DFT results

Crystal  Method  Specific grain boundary resistance [fΩ m²]
Σ = 13 (134) copper grain boundary with O in place of the loosely packed Cu atom and a monovacancy in place of the tightly packed one  LDA (CP2K, on a learned potential's structure, grid ry: 600, mesh ang: 28, transmission mesh ang: 130)  0.73